First-principles data

1. monoclinic P21/c Hf0.5Zr0.5O2 (001) film sandwiched between short-circuited W(110) electrodes, 8 cation planes thick, ordered alloy, clamped to the polar phase's lattice, twofold axis a along the polar phase's long axis, bcc W strained to fit the film, abrupt single-domain model, at the narrower of its two interfaces: r²SCAN+rVV10 (remark: not checked against measurements; the film reconstructed here) areal density of contacts from the film's O to the electrode's W 12.6 per nm², shortest length of contacts from the film's O to the electrode's W 2.03 Å, mean length of contacts from the film's O to the electrode's W 2.20 Å, areal density of contacts from the film's Hf to the electrode's W 13.9 per nm², shortest length of contacts from the film's Hf to the electrode's W 2.81 Å, mean length of contacts from the film's Hf to the electrode's W 3.34 Å